DFT results

lead indium chloride (PbIn2Cl4) (Pbam, no. 55) | r²SCAN+rVV10 | electrons per atom (filled shells, Pb 6s): 2.0 | band centre from the valence band top (filled shells, Pb 6s): -6.90 eV | electrons per atom (filled shells, Pb 6p): 1.2 | electrons per atom (filled shells, In 5s): 1.9 | band centre from the valence band top (filled shells, In 5s): -2.40 eV | electrons per atom (filled shells, In 5p): 0.8
WTe3O12 (P-1, no. 2) | DFT (r2SCAN) | electrons per atom (filled shells, W 5d): 3.0 | band centre from the valence band top (filled shells, W 5d): -4.32 eV | electrons per atom (filled shells, Te 5s): 0.6 | band centre from the valence band top (filled shells, Te 5s): -10.00 eV | electrons per atom (filled shells, Te 5p): 1.2 | band centre from the valence band top (filled shells, Te 5p): -5.92 eV